Computed values

With rVV10, we obtain for N_Se (site 2 of 2) in trigonal W3Se2Te4 [P3m1] (1 of 8 replaced) a substitution energy of 1.25 eV.

With SevenNet-l3i5+D3(BJ) (machine-learned potential), we obtain for Si_In (site 2 of 2) in tetragonal Al2In3As5 [I-4m2] (1 of 9 replaced) a substitution energy of 0.42 eV.

Calculations on Ga substituting for Sn (site 4 of 6) in Pd6NiAu2Sn6 [P3m1] (1 in 18) with PET-OMat-S (machine-learned potential) yield a substitution energy of -0.33 eV.

Calculations on Ga_Au (next to 2 Si) in orthorhombic Au3Ba2Si [Pmm2] (1 of 12 replaced) with PBEsol yield a substitution energy of 0.20 eV.

With PBEsol, we obtain for Ta_W (site 1 of 2) in rhombohedral WMg3O6 [R-3] (1 of 4 replaced) a substitution energy of 0.14 eV.

Calculations on Al_Mo (site 2 of 3) in trigonal VMo3Se3Te5 [P3m1] (1 of 9 replaced) with r²SCAN+rVV10 (remark: doubtful) yield a substitution energy of 2.07 eV.

Calculations on Ag_Mg in tetragonal Al2HfMg [P4/mmm] (1 of 8 replaced) with r²SCAN+SOC (remark: doubtful) yield a substitution energy of -0.16 eV.

Calculations on Ru_Ta in tetragonal CuTa4Te4Se4 [I-4m2] (1 of 8 replaced) with HSE06 (remark: doubtful: the cell isn't fully relaxed) yield a substitution energy of 0.24 eV.

Calculations on Pt_Cu (site 2 of 4) in tetragonal Cu9AuPd2 [P4/mmm] (1 of 36 replaced) with BEEF-vdW (remark: doubtful: it includes the strain energy of another functional's geometry) yield a substitution energy of -0.08 eV.

Calculations on As_P in rhombohedral CaSr2P2O8 [R-3m] (1 of 8 replaced) with PET-OMat-S (machine-learned potential) yield a substitution energy of 4.23 eV.

Calculations on Al_Fe (next to 2 Co, 4 Fe, 2 Ni and 4 Pt) in orthorhombic Ni3Pt4Co3Fe6 [Cmmm] (1 of 12 replaced) with MACE-MPA-0 (machine-learned potential) yield a substitution energy of -1.25 eV.

With PBEsol, we obtain for Ni_Hg in cubic HgTe [F-43m] (1 of 16 replaced) (remark: doubtful) a substitution energy of 0.71 eV.

Calculations on Sb substituting for Bi (site 1 of 2) in BiS2 [C2/m] (1 in 12) with LDA (remark: doubtful: it includes the strain energy of another functional's geometry) yield a substitution energy of 0.26 eV.

Calculations on Si_Al in L12 AlPt3 (1 of 8 replaced) with r²SCAN+SOC (remark: doubtful: it includes the strain energy of another functional's geometry) yield a substitution energy of 1.40 eV.

With rVV10, we obtain for S_Te (site 7 of 7) in trigonal Bi3Sb3Se2Te7 [P3m1] (1 of 21 replaced) a substitution energy of -0.30 eV.

With r2SCAN, we obtain for Zn_Ga in tetragonal GaCoFe4 [P4/mmm] (1 of 4 replaced) a substitution energy of 0.30 eV.

With PBEsol, we obtain for As_O (next to 1 Mg and 3 Nb) in trigonal Nb6Mg3O11 [P-3m1] (1 of 22 replaced) a substitution energy of 5.82 eV.

With HSE06, we obtain for Sn_Bi in trigonal Bi2PdZr6 [P31m] (1 of 6 replaced) (remark: doubtful: it includes the strain energy of another functional's geometry) a substitution energy of -0.27 eV.

With MACE-MPA-0 (machine-learned potential), we obtain for Ga_Ge (site 2 of 7) in monoclinic Sn3Ge7Si6 [Cm] (1 of 14 replaced) a substitution energy of 0.13 eV.

With optB88-vdW, we obtain for Nb substituting for Zr in ScZrBi [I4/mmm] (1 in 10) (remark: doubtful: it includes the strain energy of another functional's geometry) a substitution energy of 0.57 eV.

With r²SCAN+D3(BJ)-ATM, we obtain for Zn_V in tetragonal V2MgO4 [I41/amd] (1 of 8 replaced) (remark: doubtful: the reference from which the result counts may be unsound) a substitution energy of 2.20 eV.

With rVV10, we obtain for Sb_Ti in 1T-TiS2 [P-3m1] (1 of 9 replaced) a substitution energy of 3.98 eV.

Calculations on Sr_Ba in orthorhombic In3Pd4MgBa2 [C222] (1 of 6 replaced) with PBEsol yield a substitution energy of -0.03 eV.

With PBEsol, we obtain for Sc_Ti in orthorhombic perovskite TiCaO3 (1 of 8 replaced) (remark: doubtful) a substitution energy of 1.98 eV.